DFT results

Formula  Symmetry  System  Method  Result
monoclinic W2SSe3  P2/m  +2% biaxial strain parallel to (001)  PBE+D3(BJ)  energy relative to the unstrained cell 11.20 meV/atom; mean in-plane stress, positive in tension 4.595 GPa
orthorhombic Nb2Ti2CN3  Pmmm  uniaxially strained by +1% along [010], zero transverse strain  PET-OMAD-S (machine-learned potential)  energy relative to the unstrained cell 1.819 meV/atom; uniaxial stress, positive in tension 5.638 GPa
tetragonal SnSi3  P-4m2  -1.5% biaxial strain parallel to (001)  PET-OMat-S (machine-learned potential)  energy relative to the unstrained cell 3.763 meV/atom; mean in-plane stress, positive in tension -1.752 GPa
rhombohedral GaInS3  R3c  shear strain of +3% between the [11-20] and [1-100] directions  SevenNet-0 (machine-learned potential)  energy relative to the unstrained cell -0.618 meV/atom; shear stress -0.087 GPa
rhombohedral AgCoO2 (silver cobalt oxide)  R-3m  shear strain of +4.5% between the [0001] and [11-20] directions  PET-OMat-S+D3(BJ) (machine-learned potential)  energy relative to the unstrained cell 1.451 meV/atom; shear stress 1.164 GPa
NbS2Cl2  C2/m  -3.6% uniaxial strain along [001], other dimensions held  MACE-MPA-0+D3(BJ) (machine-learned potential)  energy relative to the unstrained cell 5.663 meV/atom; uniaxial stress, positive in tension -2.514 GPa
graphite (carbon)  P63/mmc  +1% biaxial strain parallel to (0001)  r²SCAN+rVV10  energy relative to the unstrained cell 6.245 meV/atom; mean in-plane stress, positive in tension 12.37 GPa
monoclinic Cu5AgI6  Pm  uniaxial [010] strain of +1.5%  SevenNet-l3i5 (machine-learned potential)  energy relative to the unstrained cell 0.655 meV/atom; uniaxial stress, positive in tension 0.478 GPa